Calculated properties

We ran r2SCAN meta-GGA on YCoC2 (No. 38) and found that its atomic volume is 11.9 Å3/atom.
When AgCr2ReO8 (No. 82) is calculated with PBE+U, the atomic volume is 12.5 Å3/atom.